When an O atom (bonded to 2 In, 1 Ga and 1 Zn at 1.96 to 2.37 Å) in non-crystalline InGaZnO₄ (defect-free, quenched sample 5) is calculated with r2SCAN meta-GGA (remark: such values missed their lab check; a learned potential made the glass), the quadrupole coupling C_Q of ¹⁷O is 2.82 MHz and the field-gradient asymmetry η is 0.68.